DFT results

According to transition-state theory on optB88-vdW//r2SCAN+rVV10 (no better than guessing on published processes), the initial uptake of bis(ethylbenzene)molybdenum with no inhibitor on bare Mo(110) versus AlN(0001), with NH2 on three in four of the top Al atoms and NH3 on the rest (precursor at 10 Pa) (remark: r2SCAN+rVV10 missed its lab check on sticking probabilities; first steps on ideal surfaces, not a film's selectivity; this approach missed its lab check on selectivity; uptake on AlN is rough; uptake on Mo(110) may be too high) has a log10(R_Mo(110)/R_AlN) for uptake at 150 °C of 12.1, a log10(R_Mo(110)/R_AlN) for uptake at 250 °C of 11.1 and a log10(R_Mo(110)/R_AlN) for uptake at 350 °C of 10.4.